First-principles data

[DD-PBE0 on r2SCAN geometries] interstitial In atom in sp²-bonded a-BN, charge +1, mean over cells (remark: not checked against measurements; the glass is a bond-switching model): barrier to migrate 10 Å from its lowest site = 3.81 eV
[HSE06 on r2SCAN geometries] an extra K atom in hydrogenated amorphous silicon, with 10% H, charge +1, mean over cells (remark: not checked against measurements; a learned potential made the glass; an electronic state is unsure; a saddle is unconfirmed; a lower path may be missing): barrier to migrate 10 Å from its lowest site = 3.50 eV
[PBEsol on r2SCAN geometries] additional Cs atom in organosilicate glass (SiCOH) with a 25% fraction of CH2 bridging groups, charge +1, mean over cells (remark: not checked against measurements; the glass is a bond-switching model; a lower path may be missing): barrier to migrate 10 Å from its lowest site = 1.35 eV
[PBEsol on r2SCAN geometries] interstitial Ru in amorphous GeSe2, charge 0, mean over cells (remark: not checked against measurements; a learned potential made the glass; a saddle is unconfirmed; the guest binds to a flaw of the glass in some cells; a lower path may be missing): barrier to migrate 10 Å from its lowest site = 2.84 eV
[r²SCAN] interstitial Cu in amorphous MgSiO3, charge +1, mean over cells (remark: not checked against measurements; a learned potential made the glass): barrier to migrate 10 Å from its lowest site = 1.87 eV
[PBEsol on r2SCAN geometries] an extra Al atom in amorphous CaMgSi2O6, charge +3, mean over cells (remark: not checked against measurements; a learned potential made the glass; a lower path may be missing): barrier to migrate 10 Å from its lowest site = 3.75 eV
[PBEsol on r2SCAN geometries] single Al impurity atom in glassy SiOₓ with x = 1.75, charge +1, mean over cells (remark: not checked against measurements; the glass is a bond-switching model): barrier to migrate 10 Å from its lowest site = 1.90 eV
[r²SCAN] additional Sn atom in organosilicate glass (SiCOH) with a 25% fraction of CH2 bridging groups, charge 0, mean over cells (remark: not checked against measurements; the glass is a bond-switching model): barrier to migrate 10 Å from its lowest site = 2.36 eV
[HSE06 on r2SCAN geometries] interstitial Cu in amorphous Si2N2O, charge 0, mean over cells (remark: not checked against measurements; a learned potential made the glass; charge or spin leaves the guest in some cells; the guest binds to a flaw of the glass in some cells): barrier to migrate 10 Å from its lowest site = 1.83 eV
[r2SCAN+rVV10 on r2SCAN geometries] interstitial Na in amorphous TiO2, charge +1, mean over cells (remark: not checked against measurements; a learned potential made the glass): barrier to migrate 10 Å from its lowest site = 2.52 eV
[r²SCAN] an extra Rb atom in amorphous InGaZnO4, charge +1, mean over cells (remark: not checked against measurements; a learned potential made the glass; a lower path may be missing): barrier to migrate 10 Å from its lowest site = 3.72 eV
[PBEsol on r2SCAN geometries] an extra K atom in amorphous sp²-bonded BN, charge +1, mean over cells (remark: not checked against measurements; the glass is a bond-switching model; the guest binds to a flaw of the glass in some cells; may be too low, as a lower state was found; a saddle is unconfirmed; a lower path may be missing): barrier to migrate 10 Å from its lowest site = 2.97 eV